DFT results

When TiO2 in the anatase structure ((001) film strained 50% of the way to the lattice of LaNiO3, space group I41/amd, the ideal anatase cell's axes a ≤ b) is calculated with r²SCAN+rVV10 (remark: this method missed its lab check; r2SCAN+rVV10 missed a lab check of how strain shifts anatase's soft mode), the soft-mode frequency along the a axis is 231 cm^-1, the b-axis soft-mode frequency is 231 cm^-1, the frequency of the c-polarised soft phonon is 343 cm^-1, the fraction of the a-axis ionic permittivity due to the soft mode is 0.85, the soft-mode dielectric strength normalised to the sum over all polar phonons (E ∥ b) is 0.85 and the soft-mode fraction of the ionic dielectric tensor component ε_ion,cc is 1. When rutile TiO2 ((100) film at -3% biaxial strain, space group Pnnm, the ideal rutile cell's axes) is calculated with r²SCAN+rVV10 (remark: this method missed its lab check; r2SCAN+rVV10 missed a lab check of how strain shifts anatase's soft mode; undoped rutile TiO2 comes out much too soft), the soft-mode frequency along the a axis is 130 cm^-1, the b-axis soft-mode frequency is 163 cm^-1, the frequency of the c-polarised soft phonon is 180 cm^-1, the fraction of the a-axis ionic permittivity due to the soft mode is 0.98, the soft-mode dielectric strength normalised to the sum over all polar phonons (E ∥ b) is 0.96 and the soft-mode fraction of the ionic dielectric tensor component ε_ion,cc is 1. We ran LDA on an anatase TiO2 supercell of 8 formula units with 1 Sc substituting for Ti and 1 F for O (lowest arrangement found, stress-free, space group Cmm2, the ideal anatase cell's axes a ≤ b) (remark: the same calculation in r2SCAN+rVV10 missed its lab check) and found that its soft-mode frequency along the a axis is 260 cm^-1, its b-axis soft-mode frequency is 172 cm^-1, its frequency of the c-polarised soft phonon is 351 cm^-1, its fraction of the a-axis ionic permittivity due to the soft mode is 0.41, its soft-mode dielectric strength normalised to the sum over all polar phonons (E ∥ b) is 0.23 and its soft-mode fraction of the ionic dielectric tensor component ε_ion,cc is 0.10. When perovskite-type SrTiO3 in which hafnium replaces 1 of the titanium atoms in 4 formula units (coherently strained (001) film, biaxial ε_∥ = -3%, P4 symmetry, referred to pseudocubic axes with b ≥ a) is calculated with r²SCAN+rVV10 (remark: this method missed its lab check; for one orientation of the dopants; the cell is polar, so this may be a frozen ferroelectric's response; r2SCAN+rVV10 missed a lab check of how strain shifts anatase's soft mode; omits the quantum motion that keeps real SrTiO3 non-polar), the soft-mode frequency along the a axis is 140 cm^-1, the b-axis soft-mode frequency is 140 cm^-1, the frequency of the c-polarised soft phonon is 140 cm^-1, the fraction of the a-axis ionic permittivity due to the soft mode is 0.16, the soft-mode dielectric strength normalised to the sum over all polar phonons (E ∥ b) is 0.16 and the soft-mode fraction of the ionic dielectric tensor component ε_ion,cc is 0.18. We ran r²SCAN+rVV10 on TiO2 (anatase, 8 f.u.) with B on 1 of the Ti sites and 1 H in interstitial positions (minimum-energy configuration among those examined, symmetry P1, at zero applied stress, ideal anatase axes ordered a ≤ b) (remark: this method missed its lab check; the cell is polar, so this may be a frozen ferroelectric's response) and found that its soft-mode frequency along the a axis is 142 cm^-1, its b-axis soft-mode frequency is 129 cm^-1, its frequency of the c-polarised soft phonon is 363 cm^-1, its fraction of the a-axis ionic permittivity due to the soft mode is 0.16, its soft-mode dielectric strength normalised to the sum over all polar phonons (E ∥ b) is 0.19 and its soft-mode fraction of the ionic dielectric tensor component ε_ion,cc is 0.11. We ran r²SCAN+rVV10 on rutile TiO2 with 2 Al for Ti and 1 O vacancy in 16 formula units (lowest arrangement found, (100) film at +1% biaxial strain, space group P1, the ideal rutile cell's axes) (remark: this method missed its lab check; the rutile cell can't hold a distortion that may lower it; the cell is polar, so this may be a frozen ferroelectric's response; r2SCAN+rVV10 missed a lab check of how strain shifts anatase's soft mode; undoped rutile TiO2 comes out much too soft) and found that its soft-mode frequency along the a axis is 79 cm^-1, its b-axis soft-mode frequency is 79 cm^-1, its frequency of the c-polarised soft phonon is 57 cm^-1, its fraction of the a-axis ionic permittivity due to the soft mode is 0.22, its soft-mode dielectric strength normalised to the sum over all polar phonons (E ∥ b) is 0.27 and its soft-mode fraction of the ionic dielectric tensor component ε_ion,cc is 0.65. We ran r²SCAN+rVV10 on anatase-type TiO2 with Ti-site co-doping by 2 Al and 1 Mo per 8 formula units (lowest-energy configuration found, zero stress, space group Cm, ideal anatase axes with a ≤ b) (remark: this method missed its lab check) and found that its soft-mode frequency along the a axis is 207 cm^-1, its b-axis soft-mode frequency is 154 cm^-1, its frequency of the c-polarised soft phonon is 260 cm^-1, its fraction of the a-axis ionic permittivity due to the soft mode is 0.16, its soft-mode dielectric strength normalised to the sum over all polar phonons (E ∥ b) is 0.12 and its soft-mode fraction of the ionic dielectric tensor component ε_ion,cc is 0.20. We ran LDA on a rutile TiO2 supercell (8 formula units) with 1 Sn substituting for Ti ((110)-oriented film under -2% epitaxial strain, C2/m symmetry, axes of the ideal rutile cell, a ≤ b) (remark: the same calculation in r2SCAN+rVV10 missed its lab check; r2SCAN+rVV10 missed a lab check of how strain shifts anatase's soft mode; undoped rutile TiO2 comes out much too soft) and found that its soft-mode frequency along the a axis is 69 cm^-1, its b-axis soft-mode frequency is 69 cm^-1, its frequency of the c-polarised soft phonon is 219 cm^-1, its fraction of the a-axis ionic permittivity due to the soft mode is 0.13, its soft-mode dielectric strength normalised to the sum over all polar phonons (E ∥ b) is 0.13 and its soft-mode fraction of the ionic dielectric tensor component ε_ion,cc is 0.14. We ran LDA on rutile-type TiO2 with 1 La and 1 P substituted on the Ti sublattice per 8-formula-unit cell (lowest in energy of the arrangements tried, relaxed to σ_ij = 0, P1 space group, indexed on the ideal rutile cell with a ≤ b) (remark: the same calculation in r2SCAN+rVV10 missed its lab check; the rutile cell is partly reconstructed; undoped rutile TiO2 comes out much too soft) and found that its soft-mode frequency along the a axis is 87 cm^-1, its b-axis soft-mode frequency is 234 cm^-1, its frequency of the c-polarised soft phonon is 201 cm^-1, its fraction of the a-axis ionic permittivity due to the soft mode is 0.19, its soft-mode dielectric strength normalised to the sum over all polar phonons (E ∥ b) is 0.12 and its soft-mode fraction of the ionic dielectric tensor component ε_ion,cc is 0.14. When perovskite BaZrO3 ((111) film at +2% biaxial strain, space group R-3c, pseudocubic axes a ≤ b ≤ c) is calculated with LDA (remark: the same calculation in r2SCAN+rVV10 missed its lab check; r2SCAN+rVV10 missed a lab check of how strain shifts anatase's soft mode), the soft-mode frequency along the a axis is 101 cm^-1, the b-axis soft-mode frequency is 101 cm^-1, the frequency of the c-polarised soft phonon is 101 cm^-1, the fraction of the a-axis ionic permittivity due to the soft mode is 0.36, the soft-mode dielectric strength normalised to the sum over all polar phonons (E ∥ b) is 0.10 and the soft-mode fraction of the ionic dielectric tensor component ε_ion,cc is 0.10. We ran LDA on perovskite SrTiO3 with 1 Al for Ti and 1 Nb for Ti in 8 formula units (lowest arrangement found, stress-free, space group Pm, pseudocubic axes a ≤ b ≤ c) (remark: the same calculation in r2SCAN+rVV10 missed its lab check; the cell is polar, so this may be a frozen ferroelectric's response; omits the quantum motion that keeps real SrTiO3 non-polar) and found that its soft-mode frequency along the a axis is 80 cm^-1, its b-axis soft-mode frequency is 80 cm^-1, its frequency of the c-polarised soft phonon is 102 cm^-1, its fraction of the a-axis ionic permittivity due to the soft mode is 0.40, its soft-mode dielectric strength normalised to the sum over all polar phonons (E ∥ b) is 0.42 and its soft-mode fraction of the ionic dielectric tensor component ε_ion,cc is 0.66. When TiO2 in the rutile structure ((001) epi film at 25% of full lattice-matching strain to IrO2, sp. gr. P42/mnm, ideal rutile coordinates with a ≤ b) is calculated with PBEsol (remark: the same calculation in r2SCAN+rVV10 missed its lab check; r2SCAN+rVV10 missed a lab check of how strain shifts anatase's soft mode; undoped rutile TiO2 comes out much too soft), the soft-mode frequency along the a axis is 102 cm^-1, the b-axis soft-mode frequency is 102 cm^-1, the frequency of the c-polarised soft phonon is 77 cm^-1, the fraction of the a-axis ionic permittivity due to the soft mode is 0.99, the soft-mode dielectric strength normalised to the sum over all polar phonons (E ∥ b) is 0.99 and the soft-mode fraction of the ionic dielectric tensor component ε_ion,cc is 1. We ran LDA on Ga-doped rutile TiO2 with 4 Ga replacing Ti and 2 O vacancies per 8 formula units (lowest in energy of the arrangements tried, relaxed to σ_ij = 0, P1 space group, indexed on the ideal rutile cell with a ≤ b) (remark: the same calculation in r2SCAN+rVV10 missed its lab check; the rutile cell is probably only metastable; undoped rutile TiO2 comes out much too soft) and found that its soft-mode frequency along the a axis is 111 cm^-1, its b-axis soft-mode frequency is 99 cm^-1, its frequency of the c-polarised soft phonon is 373 cm^-1, its fraction of the a-axis ionic permittivity due to the soft mode is 0.12, its soft-mode dielectric strength normalised to the sum over all polar phonons (E ∥ b) is 0.16 and its soft-mode fraction of the ionic dielectric tensor component ε_ion,cc is 0.13. When Hf-doped anatase TiO2 (1 Hf replacing Ti per 8 f.u.) (P-42m symmetry, no external stress, undistorted anatase cell axes, a ≤ b) is calculated with r²SCAN+rVV10 (remark: this method missed its lab check), the soft-mode frequency along the a axis is 100 cm^-1, the b-axis soft-mode frequency is 100 cm^-1, the frequency of the c-polarised soft phonon is 307 cm^-1, the fraction of the a-axis ionic permittivity due to the soft mode is 0.29, the soft-mode dielectric strength normalised to the sum over all polar phonons (E ∥ b) is 0.29 and the soft-mode fraction of the ionic dielectric tensor component ε_ion,cc is 0.41. When perovskite SrTiO3 ((001) film at +0.5% biaxial strain, space group Ima2, pseudocubic axes a ≤ b) is calculated with LDA (remark: the same calculation in r2SCAN+rVV10 missed its lab check; the cell is polar, so this may be a frozen ferroelectric's response; its symmetry isn't settled; r2SCAN+rVV10 missed a lab check of how strain shifts anatase's soft mode; omits the quantum motion that keeps real SrTiO3 non-polar), the soft-mode frequency along the a axis is -23 cm^-1, the b-axis soft-mode frequency is -23 cm^-1, the frequency of the c-polarised soft phonon is 48 cm^-1, the fraction of the a-axis ionic permittivity due to the soft mode is 0.37, the soft-mode dielectric strength normalised to the sum over all polar phonons (E ∥ b) is 0.37 and the soft-mode fraction of the ionic dielectric tensor component ε_ion,cc is 0.14. When rutile-phase TiO2 doped substitutionally with 1 Sc in place of Ti and interstitially with 1 H per 8 formula units (lowest in energy of the arrangements tried, relaxed to σ_ij = 0, P1 space group, indexed on the ideal rutile cell with a ≤ b) is calculated with r²SCAN+rVV10 (remark: this method missed its lab check; undoped rutile TiO2 comes out much too soft), the soft-mode frequency along the a axis is 78 cm^-1, the b-axis soft-mode frequency is 176 cm^-1, the frequency of the c-polarised soft phonon is 116 cm^-1, the fraction of the a-axis ionic permittivity due to the soft mode is 0.17, the soft-mode dielectric strength normalised to the sum over all polar phonons (E ∥ b) is 0.48 and the soft-mode fraction of the ionic dielectric tensor component ε_ion,cc is 0.11. When SrTiO3 with the perovskite structure (coherent epitaxial (001) film on CaRuO3 substrate, space group I4cm, axes a_pc ≤ b_pc) is calculated with r²SCAN+rVV10 (remark: this method missed its lab check; the cell is polar, so this may be a frozen ferroelectric's response; r2SCAN+rVV10 missed a lab check of how strain shifts anatase's soft mode; omits the quantum motion that keeps real SrTiO3 non-polar), the soft-mode frequency along the a axis is 151 cm^-1, the b-axis soft-mode frequency is 151 cm^-1, the frequency of the c-polarised soft phonon is 139 cm^-1, the fraction of the a-axis ionic permittivity due to the soft mode is 0.32, the soft-mode dielectric strength normalised to the sum over all polar phonons (E ∥ b) is 0.32 and the soft-mode fraction of the ionic dielectric tensor component ε_ion,cc is 0.28. When Ge-doped anatase TiO2 (4 Ge replacing Ti per 8 f.u.) (one special quasirandom structure, stress-free, space group P2221, axes of the ideal anatase cell ordered a ≤ b) is calculated with r²SCAN+rVV10 (remark: this method missed its lab check), the soft-mode frequency along the a axis is 303 cm^-1, the b-axis soft-mode frequency is 303 cm^-1, the frequency of the c-polarised soft phonon is 437 cm^-1, the fraction of the a-axis ionic permittivity due to the soft mode is 0.25, the soft-mode dielectric strength normalised to the sum over all polar phonons (E ∥ b) is 0.25 and the soft-mode fraction of the ionic dielectric tensor component ε_ion,cc is 0.82. When a rutile TiO2 supercell (8 formula units) with 1 Ge substituting for Ti (fully strained epitaxial (101) film on SnO2, P1 phase, ideal rutile axes) is calculated with r²SCAN+rVV10 (remark: this method missed its lab check; the cell is polar, so this may be a frozen ferroelectric's response; r2SCAN+rVV10 missed a lab check of how strain shifts anatase's soft mode; undoped rutile TiO2 comes out much too soft), the soft-mode frequency along the a axis is 68 cm^-1, the b-axis soft-mode frequency is 85 cm^-1, the frequency of the c-polarised soft phonon is 127 cm^-1, the fraction of the a-axis ionic permittivity due to the soft mode is 0.22, the soft-mode dielectric strength normalised to the sum over all polar phonons (E ∥ b) is 0.26 and the soft-mode fraction of the ionic dielectric tensor component ε_ion,cc is 0.24. When a coherent, periodic (001) multilayer of perovskite-phase SrTiO3 and BaTiO3 (3 and 1 cation planes in turn, stress-free, space group Pc, pseudocubic axes a ≤ b) is calculated with PBEsol (remark: the same calculation in r2SCAN+rVV10 missed its lab check; the cell is polar, so this may be a frozen ferroelectric's response; omits the quantum motion that keeps real SrTiO3 non-polar), the soft-mode frequency along the a axis is 95 cm^-1, the b-axis soft-mode frequency is 95 cm^-1, the frequency of the c-polarised soft phonon is 35 cm^-1, the fraction of the a-axis ionic permittivity due to the soft mode is 0.26, the soft-mode dielectric strength normalised to the sum over all polar phonons (E ∥ b) is 0.26 and the soft-mode fraction of the ionic dielectric tensor component ε_ion,cc is 0.13. We ran r²SCAN+rVV10 on perovskite-type BaTiO3 in which magnesium replaces 1 of the barium atoms in 8 formula units (space group P4mm, zero stress, pseudocubic axes with a ≤ b ≤ c) (remark: this method missed its lab check; the cell is polar, so this may be a frozen ferroelectric's response) and found that its soft-mode frequency along the a axis is 86 cm^-1, its b-axis soft-mode frequency is 86 cm^-1, its frequency of the c-polarised soft phonon is 162 cm^-1, its fraction of the a-axis ionic permittivity due to the soft mode is 0.40, its soft-mode dielectric strength normalised to the sum over all polar phonons (E ∥ b) is 0.40 and its soft-mode fraction of the ionic dielectric tensor component ε_ion,cc is 0.22. When Ba3Ti2O7 (Ruddlesden-Popper) (epitaxial (001) film at -2% misfit strain, I4/mmm symmetry, axes referred to the undistorted Ruddlesden-Popper cell, a ≤ b) is calculated with LDA (remark: the same calculation in r2SCAN+rVV10 missed its lab check; r2SCAN+rVV10 missed a lab check of how strain shifts anatase's soft mode), the soft-mode frequency along the a axis is 160 cm^-1, the b-axis soft-mode frequency is 160 cm^-1, the frequency of the c-polarised soft phonon is 142 cm^-1, the fraction of the a-axis ionic permittivity due to the soft mode is 0.49, the soft-mode dielectric strength normalised to the sum over all polar phonons (E ∥ b) is 0.49 and the soft-mode fraction of the ionic dielectric tensor component ε_ion,cc is 0.19. We ran PBEsol on anatase-type TiO2 containing 1 oxygen vacancy and 2 Ti-site Lu for every 12 formula units (minimum-energy configuration among those examined, symmetry P1, at zero applied stress, ideal anatase axes ordered a ≤ b) (remark: the same calculation in r2SCAN+rVV10 missed its lab check) and found that its soft-mode frequency along the a axis is 101 cm^-1, its b-axis soft-mode frequency is 129 cm^-1, its frequency of the c-polarised soft phonon is 364 cm^-1, its fraction of the a-axis ionic permittivity due to the soft mode is 0.15, its soft-mode dielectric strength normalised to the sum over all polar phonons (E ∥ b) is 0.16 and its soft-mode fraction of the ionic dielectric tensor component ε_ion,cc is 0.14. We ran r²SCAN+rVV10 on TiO2 in the rutile structure ((100) film strained 50% of the way to the lattice of RhO2, space group Pnn2, the ideal rutile cell's axes) (remark: this method missed its lab check; functionals disagree on whether it's polar; the cell is polar, so this may be a frozen ferroelectric's response; r2SCAN+rVV10 missed a lab check of how strain shifts anatase's soft mode; undoped rutile TiO2 comes out much too soft) and found that its soft-mode frequency along the a axis is 98 cm^-1, its b-axis soft-mode frequency is 106 cm^-1, its frequency of the c-polarised soft phonon is 77 cm^-1, its fraction of the a-axis ionic permittivity due to the soft mode is 0.99, its soft-mode dielectric strength normalised to the sum over all polar phonons (E ∥ b) is 0.99 and its soft-mode fraction of the ionic dielectric tensor component ε_ion,cc is 1. We ran r²SCAN+rVV10 on CaZrO3 with the perovskite structure ((110) thin film at a biaxial misfit strain of +2%, Pnma symmetry, a ≤ b in pseudocubic notation) (remark: this method missed its lab check; r2SCAN+rVV10 missed a lab check of how strain shifts anatase's soft mode) and found that its soft-mode frequency along the a axis is 175 cm^-1, its b-axis soft-mode frequency is 175 cm^-1, its frequency of the c-polarised soft phonon is 84 cm^-1, its fraction of the a-axis ionic permittivity due to the soft mode is 0.16, its soft-mode dielectric strength normalised to the sum over all polar phonons (E ∥ b) is 0.16 and its soft-mode fraction of the ionic dielectric tensor component ε_ion,cc is 0.71. When Ruddlesden-Popper Sr3Ti2O7 with 4 Pb for Sr in 2 formula units (lowest arrangement found, stress-free, space group P-1, the ideal Ruddlesden-Popper cell's axes a ≤ b) is calculated with LDA (remark: the same calculation in r2SCAN+rVV10 missed its lab check; functionals give different space groups), the soft-mode frequency along the a axis is 131 cm^-1, the b-axis soft-mode frequency is 115 cm^-1, the frequency of the c-polarised soft phonon is 51 cm^-1, the fraction of the a-axis ionic permittivity due to the soft mode is 0.55, the soft-mode dielectric strength normalised to the sum over all polar phonons (E ∥ b) is 0.10 and the soft-mode fraction of the ionic dielectric tensor component ε_ion,cc is 0.50. When perovskite-type SrTiO3 in which zirconium replaces 1 of the titanium atoms in 4 formula units (coherently strained (001) film, biaxial ε_∥ = +3%, P1 symmetry, referred to pseudocubic axes with b ≥ a) is calculated with PBEsol (remark: the same calculation in r2SCAN+rVV10 missed its lab check; for one orientation of the dopants; the cell is polar, so this may be a frozen ferroelectric's response; r2SCAN+rVV10 missed a lab check of how strain shifts anatase's soft mode; omits the quantum motion that keeps real SrTiO3 non-polar), the soft-mode frequency along the a axis is 72 cm^-1, the b-axis soft-mode frequency is 62 cm^-1, the frequency of the c-polarised soft phonon is 42 cm^-1, the fraction of the a-axis ionic permittivity due to the soft mode is 0.20, the soft-mode dielectric strength normalised to the sum over all polar phonons (E ∥ b) is 0.11 and the soft-mode fraction of the ionic dielectric tensor component ε_ion,cc is 0.15. When anatase-type TiO2 with Ti-site co-doping by 1 La and 1 Sb per 8 formula units (minimum-energy configuration among those examined, symmetry P1, at zero applied stress, ideal anatase axes ordered a ≤ b) is calculated with LDA (remark: the same calculation in r2SCAN+rVV10 missed its lab check; the cell is polar, so this may be a frozen ferroelectric's response), the soft-mode frequency along the a axis is 247 cm^-1, the b-axis soft-mode frequency is 37 cm^-1, the frequency of the c-polarised soft phonon is 243 cm^-1, the fraction of the a-axis ionic permittivity due to the soft mode is 0.14, the soft-mode dielectric strength normalised to the sum over all polar phonons (E ∥ b) is 0.31 and the soft-mode fraction of the ionic dielectric tensor component ε_ion,cc is 0.11. When rutile TiO2 with 1 Al for Ti and 1 interstitial H in 8 formula units (lowest arrangement found, (101) film clamped to the lattice of IrO2, space group P1, the ideal rutile cell's axes) is calculated with r²SCAN+rVV10 (remark: this method missed its lab check; for one orientation of the dopants; the cell is polar, so this may be a frozen ferroelectric's response; r2SCAN+rVV10 missed a lab check of how strain shifts anatase's soft mode; undoped rutile TiO2 comes out much too soft), the soft-mode frequency along the a axis is 54 cm^-1, the b-axis soft-mode frequency is 54 cm^-1, the frequency of the c-polarised soft phonon is 109 cm^-1, the fraction of the a-axis ionic permittivity due to the soft mode is 0.29, the soft-mode dielectric strength normalised to the sum over all polar phonons (E ∥ b) is 0.22 and the soft-mode fraction of the ionic dielectric tensor component ε_ion,cc is 0.21. When rutile TiO2 with 1 Gd for Ti and 1 Ta for Ti in 8 formula units (lowest arrangement found, stress-free, space group P1, the ideal rutile cell's axes a ≤ b) is calculated with r²SCAN+rVV10 (remark: this method missed its lab check; the cell is polar, so this may be a frozen ferroelectric's response; undoped rutile TiO2 comes out much too soft), the soft-mode frequency along the a axis is 40 cm^-1, the b-axis soft-mode frequency is 40 cm^-1, the frequency of the c-polarised soft phonon is 85 cm^-1, the fraction of the a-axis ionic permittivity due to the soft mode is 0.22, the soft-mode dielectric strength normalised to the sum over all polar phonons (E ∥ b) is 0.34 and the soft-mode fraction of the ionic dielectric tensor component ε_ion,cc is 0.25. We ran PBEsol on rutile-type TiO2 incorporating 1 Be on the Ti sublattice and 1 Be in the interstices per 8 formula units (lowest in energy of the arrangements tried, relaxed to σ_ij = 0, P1 space group, indexed on the ideal rutile cell with a ≤ b) (remark: the same calculation in r2SCAN+rVV10 missed its lab check; the rutile cell is partly reconstructed; the cell is polar, so this may be a frozen ferroelectric's response; undoped rutile TiO2 comes out much too soft) and found that its soft-mode frequency along the a axis is 39 cm^-1, its b-axis soft-mode frequency is 39 cm^-1, its frequency of the c-polarised soft phonon is 220 cm^-1, its fraction of the a-axis ionic permittivity due to the soft mode is 0.69, its soft-mode dielectric strength normalised to the sum over all polar phonons (E ∥ b) is 0.52 and its soft-mode fraction of the ionic dielectric tensor component ε_ion,cc is 0.31. When anatase-type TiO2 with Ti-site co-doping by 4 Al and 4 Ta per 8 formula units (most stable configuration found, cell and ions fully relaxed, P2/c symmetry, ideal anatase axes (a ≤ b)) is calculated with LDA (remark: the same calculation in r2SCAN+rVV10 missed its lab check), the soft-mode frequency along the a axis is 302 cm^-1, the b-axis soft-mode frequency is 302 cm^-1, the frequency of the c-polarised soft phonon is 371 cm^-1, the fraction of the a-axis ionic permittivity due to the soft mode is 0.17, the soft-mode dielectric strength normalised to the sum over all polar phonons (E ∥ b) is 0.17 and the soft-mode fraction of the ionic dielectric tensor component ε_ion,cc is 0.55.